K2Li2GeO4 in P-1 by r2SCAN → hole mass (at 11° from [11−1]) 2.8 m_e, hole mass (at 20° from [1−11]) 8.0 m_e
CsCl-type TmAu in Pm3̄m by r2SCAN → nearest neighbours (Tm–Au) 3.05 Å
Bi₆TiO₈(PO₄)₂ in C2 by r2SCAN → electrons per atom (filled shells, Bi 6s) 1.8, band centre from the valence band top (filled shells, Bi 6s) -7.86 eV, electrons per atom (filled shells, Bi 6p) 1.3, band centre from the valence band top (filled shells, Bi 6p) -3.33 eV, electrons per atom (filled shells, Ti 3d) 2.0, band centre from the valence band top (filled shells, Ti 3d) -3.42 eV
Rb₂NaGeBr₅ in Cmc2₁ by r2SCAN+rVV10 shifted to the HSE06 gap → refractive index at 589 nm (along a) 2.01, refractive index at 589 nm (along b) 1.95, refractive index at 589 nm (along c) 1.93
Tl₂PbUBr₈ in P1̄ by HSE06 → calculated least direct gap 2.68 eV
Ti₂PdSn in I4/mmm by r2SCAN → states at the Fermi level per eV per atom of its element (Ti 3d) 1.00, states at the Fermi level per eV per atom of its element (Pd 4d) 0.24, states at the Fermi level per eV per atom of its element (Sn 5s) 0.010, states at the Fermi level per eV per atom of its element (Sn 5p) 0.24
C₃H₁₂F₃N in Pnma by r2SCAN+rVV10 → energy of formation -0.70 eV per atom
copper(II) hexafluorotitanate in P1̄ by r2SCAN → mean electron mass 14.00 electron masses
Sr₂Au₃Ga₂ in Cmcm by r2SCAN → absorption of a small sphere in water (400 to 700 nm) 22 μm²/μm³, absorption of a small sphere in water (700 to 1350 nm) 6.6 μm²/μm³
YCd₃ in Cmcm by r2SCAN → shear modulus 25.1 GPa, Young's modulus 66.6 GPa, Poisson ratio 0.32, density 7.59 g/cm³, hydrostatic bulk modulus 62.6 GPa, universal anisotropy index 1.7
SrPdGa₃ in Cmcm by r2SCAN → states at the Fermi level per eV per atom of its element (Sr 4d) 0.27, states at the Fermi level per eV per atom of its element (Pd 4d) 0.17, states at the Fermi level per eV per atom of its element (Ga 4s) 0.034, states at the Fermi level per eV per atom of its element (Ga 4p) 0.24
Zr₂AsP in R3m by r2SCAN → plasma frequency 1.51 eV, rms Fermi velocity 3.19 ×10⁵ m/s, resistivity times mean free path 71.6 ×10⁻¹⁶ Ω m², lowest plasma frequency 1.03 eV, highest plasma frequency 1.70 eV, resistivity times mean free path along best axis 57.0 ×10⁻¹⁶ Ω m²